According to ωB97M-V/SMD//B3LYP-D4 with no outer waters, the [Rh(C₃H₄N₂)(OH)(H₂O)₄]²⁺ complex in water (octahedral, singlet, ligand bound by 1 ring N, protonated at ring N; ligand, in any protonation state: pyrazole) has a q_IAO(Rh) of 1.35 e, an intrinsic atomic orbital charge on the pyrazole ligand of 0.32 e, a mean IAO charge of the aqua ligands of 0.21 e, a hydroxide ligand IAO charge of -0.51 e and an IAO partial charge of the most positively charged hydrogen atom of 0.450 e.